Calculated properties

face-centered cubic Al(111)/orthorhombic Ta3S2(010) was studied in r²SCAN+rVV10, where its ideal work of separation equals 0.565 J m⁻², its d_min (film–substrate) equals 2.43 Å and its CPD equals -0.766 eV. Within r²SCAN+rVV10, P-3m1 Ge2Sb2Te5(0001) on Fd-3m Si(110), fit 2 is found to have an ideal work of separation of 0.985 J m⁻², a d_min (film–substrate) of 2.52 Å and an interface dipole Δ of 0.137 eV.